First-principles data

gaseous Si(O)H(OH)⁺ (doublet, cation of: hydrido(hydroxo)oxosilicon) was studied in ωB97X-D3(BJ), where its Hirshfeld spin population of the monatomic H ligand on the central Si equals 0.01 and its Hirshfeld spin on the coordinated OH group equals 0.02.